compound & symmetry & theory & width of hyperbolic range [eV] & mean interband ε2 from 800 to 2500 nm \\
\hline
Nb5Mo4 & I4/mmm & r²SCAN & 0.00 & 44 \\
orthorhombic CaYAg$_{2}$Ga$_{4}$ & Amm2 & r²SCAN & 0.00 & 39 \\
orthorhombic Ni$_{4}$GaGe$_{3}$ & Pmc2$_{1}$ & r²SCAN & 0.00 & 34 \\
orthorhombic LiPd$_{3}$Al & Cmcm & r²SCAN & 0.00 & 26 \\
SrNiGa2 & Cmcm & r²SCAN & 0.00 & 34 \\
monoclinic Sc$_{4}$Rh$_{2}$Cu$_{3}$ & C2/m & r²SCAN & 0.00 & 44 \\
BaMg5In7 & Imm2 & r²SCAN & 0.00 & 68 \\
monoclinic BaZn$_{2}$ & C2/c & r²SCAN & 0.00 & 36 \\